Calculated properties

W₂Au₁₀Zn₃Pd (space group Amm2, #38), (001) biaxial strain, ε = -0.5%; BEEF-vdW; density of electronic states g(E) within roughly 0.4 eV on either side of the Fermi level 0.493 states/eV per atom
Mg₃SSeTe (space group Imm2, #44); MACE-MPA-0 (machine-learned potential); lowest zone-centre optic mode frequency (negative when imaginary) 57.56 cm-1
MgSc₂SiSe₆ (space group R3̄, #148); DFT (r2SCAN); direction-averaged hole mass m_h (harmonic mean) 0.256 mₑ; VRH shear modulus G 27.93 GPa; E_VRH 71.33 GPa; C11 87.95 GPa; C12 30.23 GPa
Ta₁₀Si₆C (space group P3̄1m, #162); PET-OMat-S (machine-learned potential) (remark: without LO-TO splitting); ω_max(Γ) 568 cm-1